Simulation summary

AlZn$_{16}$Ca$_{2}$ [R3m] by r²SCAN -> net moment 0.0 μB/atom
HfTa2 [P63/mmc] by r²SCAN -> elongation of the equilibrium shape 1.05, flatness of the equilibrium shape 1, share of the equilibrium shape on its main form of face 44 %, mean surface energy of the equilibrium shape 2.18 J/m², formation energy of a 5 nm particle 0.397 eV per atom, sphericity of the equilibrium shape 0.97